anatase-type SnO2 (I41/amd) was studied in GGA-PBE (remark: doubtful), where its average nearest-neighbor distance ⟨dNN⟩ equals 2.087 Å and its c-axis lattice parameter equals 10.38 Å.

Y2Bi2AsCl (P3m1) was studied in PET-MAD-S 1.6 (machine-learned potential) (remark: doubtful: it includes the strain energy of another functional's geometry), where its heat of formation equals -0.81 eV/atom.